formula	space group	case	functional	remark	energy relative to the C2/m order with 50% unlike pairs [meV/atom]
Ta2Nb4C3	C2/m	C2/m order with 39% unlike pairs	MACE-MPA-0 (machine-learned potential)	-	3.903
In5Al3N8	P1	-	vdW-DF2	doubtful: it includes the strain energy of another functional's geometry	-443.1